Computed values

When Ca2Ru2Ge2C in C2/m is calculated with hybrid DFT (HSE06), the theoretical band gap is 0.0 eV.
We ran hybrid DFT (HSE06) on AgMnF6 in I4/mmm and found that its theoretical band gap is 1.9 eV.
When FeNpI6 in P-31m is calculated with hybrid DFT (HSE06), the theoretical band gap is 1.8 eV.
We ran hybrid DFT (HSE06) on Zn2Mn9O13 in P-1 and found that its theoretical band gap is 1.0 eV.
When LaZr3N4 in P63/mmc is calculated with DFT (r2SCAN), the theoretical band gap is 0.0 eV.
We ran hybrid DFT (HSE06) on NaCo(CO3)(SO4) in P1 and found that its theoretical band gap is 2.0 eV.
When CsRbGeO3 in C2/m is calculated with DFT (r2SCAN), the theoretical band gap is 4.1 eV.
We ran hybrid DFT (HSE06) on Ca2Ni2Si in C2/c and found that its theoretical band gap is 0.0 eV.
We ran DFT (r2SCAN) on SrPdO2 in Cmme and found that its theoretical band gap is 0.0 eV.
We ran DFT (r2SCAN) on V3Fe2 in P4/mmm and found that its theoretical band gap is 0.0 eV.
We ran hybrid DFT (HSE06) on Sc6O2N in R-3 and found that its theoretical band gap is 0.0 eV.
When NaY(NH2)4 in Cc is calculated with hybrid DFT (HSE06), the theoretical band gap is 4.4 eV.
When Ba2LaOsO6 in Fm-3m is calculated with hybrid DFT (HSE06), the theoretical band gap is 1.9 eV.
When SiTe2 in I-42d is calculated with GW (G₀W₀@r²SCAN), the theoretical band gap is 1.9 eV.
When Tl2Sr3Cl8 in C2/m is calculated with r²SCAN+rVV10, the theoretical band gap is 4.8 eV.
When Cs2MnCl5 in I4mm is calculated with hybrid DFT (HSE06), the theoretical band gap is 2.0 eV.
We ran hybrid DFT (HSE06) on NiAlS2 in I212121 and found that its theoretical band gap is 1.6 eV.
When LaRhAg in Cmcm is calculated with DFT (r2SCAN), the theoretical band gap is 0.0 eV.
When Ba2CePaS6 in P21/c is calculated with r²SCAN+rVV10, the theoretical band gap is 0.4 eV.
When BaCrF6 in C2/m is calculated with hybrid DFT (HSE06), the theoretical band gap is 3.1 eV.
We ran hybrid DFT (HSE06) on Ba3Ca2Sb4 in C2/m and found that its theoretical band gap is 0.1 eV.
When Ag8VS6 in Pmn21 is calculated with hybrid DFT (HSE06), the theoretical band gap is 1.0 eV.
When La3CoSn2 in Pnma is calculated with hybrid DFT (HSE06), the theoretical band gap is 0.0 eV.
We ran hybrid DFT (HSE06) on Cu3PS4 in Pmn21 and found that its theoretical band gap is 2.2 eV.